DFT results

When Ti3CrCuTe8 (R3m) is calculated with AM05 (remark: doubtful: it includes the strain energy of another functional's geometry), the formation energy is -0.46 eV/atom.
We ran PET-OMat-S (machine-learned potential) on Ba$_4$SnSi$_3$Ge$_4$ (P1) and found that its formation energy is -0.44 eV/atom.
We ran optB88-vdW on TiMoAl$_2$ (Imm2) (remark: doubtful: it includes the strain energy of another functional's geometry) and found that its formation energy is -0.26 eV/atom.
We ran HSE on SnGeO$_4$ (Pmmm) and found that its formation energy is -1.60 eV/atom.
When tetragonal Nb₂WCrC₂ (P4mm, No. 99) is calculated with HSE (remark: doubtful: it includes the strain energy of another functional's geometry), the formation energy is -0.29 eV/atom.
We ran r²SCAN on RuAgCu$_2$ (P3m1) (remark: doubtful) and found that its formation energy is 0.28 eV/atom.
We ran PET-OMat-S (machine-learned potential) on AuCu3Sn2Bi2 (P3m1) and found that its formation energy is 0.02 eV/atom.
We ran PET-OMat-S (machine-learned potential) on Rb$_2$MnCu$_2$Te$_4$ (C2/m) and found that its formation energy is -0.49 eV/atom.
When Co$_6$Ni$_7$Cu (P3m1) is calculated with PET-OMat-S (machine-learned potential), the formation energy is 0.01 eV/atom.
We ran HSE on V2Sn3Te10 (C2/m) (remark: doubtful: it includes the strain energy of another functional's geometry) and found that its formation energy is -0.25 eV/atom.
We ran GGA-PBEsol on BeZnMg6S8 (Amm2) and found that its formation energy is -1.27 eV/atom.
When RbNbI$_6$ (R$\bar{3}$) is calculated with r²SCAN, the formation energy is -1.02 eV/atom.
When TaNiCu (P$\bar{6}$m2) is calculated with GGA-PBEsol, the formation energy is -0.12 eV/atom.
When CaAu$_4$Ag$_2$ (I4/mmm) is calculated with PET-OMat-S (machine-learned potential), the formation energy is -0.37 eV/atom.
We ran PET-OMat-S (machine-learned potential) on In$_7$Te$_{10}$ (R32) and found that its formation energy is -0.33 eV/atom.
We ran HSE on ScCu5 (P6/mmm) and found that its formation energy is -0.11 eV/atom.
We ran GGA-PBEsol on Ga$_4$Al$_2$As$_5$P (C222) and found that its formation energy is -0.37 eV/atom.
We ran MACE-MPA-0 (machine-learned potential) on BaSrSn$_4$O$_6$ (Amm2) and found that its formation energy is -1.95 eV/atom.
We ran MACE-MPA-0+D3(BJ) (machine-learned potential) on In2TeSe (P-3m1) and found that its formation energy is -0.37 eV/atom.
We ran LDA on MgScPd5Pt (I212121) (remark: doubtful: it includes the strain energy of another functional's geometry) and found that its formation energy is -0.71 eV/atom.
When Pb$_4$Ge$_2$TeSe$_5$ (C2/m) is calculated with LDA (remark: doubtful: it includes the strain energy of another functional's geometry), the formation energy is -0.42 eV/atom.
When Mg$_2$Pd$_5$Ag$_5$ (C2/m) is calculated with GGA-PBEsol, the formation energy is -0.27 eV/atom.
We ran SOGGA on Ca$_4$Ag$_2$AuBi (R$\bar{3}$m) and found that its formation energy is -0.51 eV/atom.
When V$_6$CoRh (Pm$\bar{3}$) is calculated with r²SCAN, the formation energy is -0.25 eV/atom.
We ran HSE on Ba$_2$HgSb$_2$ (Cmc2$_1$) and found that its formation energy is -0.99 eV/atom.
When Mg2Y3Au3Zn (Amm2) is calculated with GGA-PBEsol, the formation energy is -0.71 eV/atom.
When Cu$_{12}$Al$_3$Sn (P$\bar{6}$m2) is calculated with GGA-PBEsol, the formation energy is -0.14 eV/atom.
We ran r²SCAN on La$_2$Ru$_2$Ga$_2$C (C2/m) and found that its formation energy is -0.62 eV/atom.
When MoWTl$_2$O$_8$ (Immm) is calculated with LAK (remark: doubtful: it includes the strain energy of another functional's geometry), the formation energy is -1.58 eV/atom.
When CeNi$_2$As$_2$ (P4/nmm) is calculated with GGA-PBEsol, the formation energy is -0.86 eV/atom.
When Zr$_2$TaNb$_2$VN$_2$ (I4mm) is calculated with SevenNet-l3i5 (machine-learned potential), the formation energy is -0.79 eV/atom.
We ran PBEsol+D3(BJ) on NaTePO5 (P-1) (remark: doubtful: it includes the strain energy of another functional's geometry) and found that its formation energy is -1.89 eV/atom.